Computed values

crystal & space group & case & functional & remark & result & measured \\
\hline
zinc-blende cadmium monosulfide & F-43m & +1.5% biaxial strain in the (110) plane & GLLB-SC & - & hole effective mass (harmonic mean over directions) 0.402 mₑ & unstrained CdS (P63mc): hole mass 0.8 m_e (300 K) \\
W5Ge3 & P63/mcm & +1% biaxial strain in the (10-10) plane & DFT (PBEsol) & - & unit cell dimension c 5.195 Å; mass density 15.48 g/cc; mean distance to the closest neighbouring atom 2.554 Å; minimum first-shell coordination distance d_min of W 2.531 Å; longest center-to-vertex distance in the W coordination polyhedron 3.257 Å; out-of-plane strain normal to (10-10) -0.992 % & - \\
TiMo2N3 & P-6m2 & - & DFT-LDA & doubtful: it includes the strain energy of another functional's geometry & ΔHf -1.19 eV atom⁻¹ & - \\
Sn4Ge7Si & P3m1 & +1.6% biaxial strain in the (0001) plane & r²SCAN+rVV10 & - & near-Fermi-level density of states (DOS, window half-width ≈ 0.4 eV) 0.105 states/eV per atom & - \\
CuSbOSe & R3m & - & DFT (PBEsol) & - & mean atomic volume 18.1 Å³ per atom & - \\
Al3P2As & P3m1 & +0.5% uniaxial strain along [0001] & TPSS & - & mean atomic volume 21.6 Å³ per atom & - \\
ordered Ge0.2Si0.8C & I-4 & - & SevenNet-l3i5 (machine-learned potential) & - & bulk modulus B 196 GPa & - \\
PdInSn2 & P-3m1 & - & DFT (PBEsol) & - & near-Fermi-level density of states (DOS, window half-width ≈ 0.2 eV) 0.407 states/eV per atom; avg. Fermi velocity vF 7.322 10⁵ m/s & - \\